Computed values

| Compound | Space group | Case | Theory | Remark | Result |
|---|---|---|---|---|---|
| rutile tin(IV) oxide | P4₂/mnm | biaxially strained by +3% in the (100) plane, cell otherwise fixed | hybrid DFT (HSE06) | doubtful: two programs disagree under PBEsol | directionally averaged hole effective mass (harmonic mean) 1.471 m_0; strain energy per atom 32.29 meV/atom |
| MgAsP | Pna21 | - | DFT (PBEsol) | - | directionally averaged hole effective mass (harmonic mean) 0.851 m_0 |
| Mg₄BeSe₃Te₂ | Imm2 | - | DFT (PBEsol) | doubtful | directionally averaged hole effective mass (harmonic mean) 0.751 m_0 |
| C5H3I2N | Fmm2 | +1.5% uniaxial strain along [100], other dimensions held | r²SCAN+D3(BJ) | - | directionally averaged hole effective mass (harmonic mean) 1.046 m_0; strain energy per atom 0.167 meV/atom; uniaxial tensile stress (negative in compression) 0.215 GPa |
| MgSr₂BaAs₂O | I4mm | cell parameters taken from BaSr₂MgSb₂O | DFT (r2SCAN) | doubtful | directionally averaged hole effective mass (harmonic mean) 0.473 m_0 |
| HgTlSbBr₆ | P312 | - | DFT-LDA | - | directionally averaged hole effective mass (harmonic mean) 3.157 m_0 |
| Ta₂O₅ (ditantalum pentoxide) | P1̄ | - | rev-vdW-DF2 | doubtful | directionally averaged hole effective mass (harmonic mean) 3.122 m_0 |
| Bi₂BaO₄ | Fd3̄m | cell parameters taken from BaLu₂O₄ | DFT (PBEsol) | - | directionally averaged hole effective mass (harmonic mean) 1.597 m_0 |
| ordered LaInO₂I₁.₅Br₀.₅ | I4mm | - | optB88-vdW | - | directionally averaged hole effective mass (harmonic mean) 0.530 m_0 |
| YbBr₂ (ytterbium dibromide) | P3̄m1 | - | DFT-LDA | doubtful | directionally averaged hole effective mass (harmonic mean) 7.218 m_0 |
| Pb3MgSe4 | R-3m | +0.75% uniaxial strain along [1-100] | DFT (PBEsol) | doubtful: the gap is so narrow that the bands may be inverted | directionally averaged hole effective mass (harmonic mean) 0.127 m_0 |
| Mg₇SnS₆Se₂ | P3m1 | - | DFT (PBEsol) | - | directionally averaged hole effective mass (harmonic mean) 3.394 m_0 |
| Mg₂PN₃ | Cmce | - | DFT (r2SCAN) | doubtful | directionally averaged hole effective mass (harmonic mean) 0.920 m_0 |
| Mg3Zn4Se7 | R3m | - | DFT (r2SCAN) | - | directionally averaged hole effective mass (harmonic mean) 0.447 m_0; Voigt–Reuss–Hill shear modulus 23.09 GPa; isotropic Young's modulus in the Voigt–Reuss–Hill (VRH) scheme 61.08 GPa; single-crystal elastic constant C11 95.04 GPa; single-crystal elastic constant C12 40.96 GPa |
| HfO2 | Pca21 | -0.75% uniaxial strain along [001] | mBJ | - | directionally averaged hole effective mass (harmonic mean) 2.086 m_0 |
| CaMgSTe | Amm2 | - | DFT (PBEsol) | - | directionally averaged hole effective mass (harmonic mean) 0.317 m_0 |
| Sn₂HfS₅Se | Cm | at p = 1 GPa | r²SCAN+rVV10 | doubtful | directionally averaged hole effective mass (harmonic mean) 0.678 m_0 |
| SrPbZn2O2S2 | P3m1 | - | rev-vdW-DF2 | doubtful | directionally averaged hole effective mass (harmonic mean) 1.408 m_0 |
| ordered Cd₀.₂Zn₀.₈S₀.₂Se₀.₈ | I4̄m2 | - | GAM | - | directionally averaged hole effective mass (harmonic mean) 0.277 m_0 |
| CuFeBr2I2 | C2 | - | DFT (PBEsol) | - | directionally averaged hole effective mass (harmonic mean) 0.938 m_0; largest on-site spin moment 3.475 μB |
| NbBi₂NaSe₆ | C2/m | - | DFT (r2SCAN) | doubtful: the gap is so narrow that the bands may be inverted | directionally averaged hole effective mass (harmonic mean) 0.683 m_0 |
| Rb₂SiSb₂ | Ibam | - | DFT (r2SCAN) | - | directionally averaged hole effective mass (harmonic mean) 0.717 m_0; Voigt–Reuss–Hill shear modulus 7.70 GPa; isotropic Young's modulus in the Voigt–Reuss–Hill (VRH) scheme 20.05 GPa; Poisson's ratio νH in the Hill approximation 0.302; longitudinal sound velocity vl (polycrystalline) 2.704 km/s |
| ordered Y₂Hf₁.₅Zr₁.₅O₉ | Cm | - | DFT (r2SCAN) | - | directionally averaged hole effective mass (harmonic mean) 1.343 m_0 |
| Hf2SnGeO8 | I-4m2 | +1.5% shear strain between [110] and [001] | DFT (PBEsol) | doubtful | directionally averaged hole effective mass (harmonic mean) 1.606 m_0 |
| BiInS3 | R3m | on the lattice of BiInSe3 | r²SCAN+D3(BJ) | doubtful | directionally averaged hole effective mass (harmonic mean) 1.119 m_0 |
| Pb₅GeO₈ | P1̄ | -1% equibiaxial strain in (001) | rev-vdW-DF2 | doubtful | directionally averaged hole effective mass (harmonic mean) 2.058 m_0 |
| BeZn2Se2Te | P3m1 | - | GLLB-SC | - | directionally averaged hole effective mass (harmonic mean) 0.328 m_0 |
| IrPTe | P2₁/c | - | revTPSS | - | directionally averaged hole effective mass (harmonic mean) 0.349 m_0 |
| Bi₂S₂Te | Immm | - | DFT (PBEsol) | doubtful | directionally averaged hole effective mass (harmonic mean) 0.345 m_0 |
| Mg2Zn2SSe2Te | Amm2 | - | DFT (r2SCAN) | - | directionally averaged hole effective mass (harmonic mean) 0.362 m_0; median energy of optical excitations 6.080 eV |
| anti-K2NiF4-type Ca₄As₂O | - | biaxially strained by +1.5% in the (100) plane, cell otherwise fixed | DFT (PBEsol) | - | directionally averaged hole effective mass (harmonic mean) 0.306 m_0; strain energy per atom 4.398 meV/atom; ⟨σ∥⟩ (tension positive) 2.166 GPa |
| Sn₂CaTe₃ | P3̄m1 | +2% equibiaxial strain in (0001) | DFT (PBEsol) | - | directionally averaged hole effective mass (harmonic mean) 0.130 m_0; strain energy per atom 4.480 meV/atom; ⟨σ∥⟩ (tension positive) 1.185 GPa |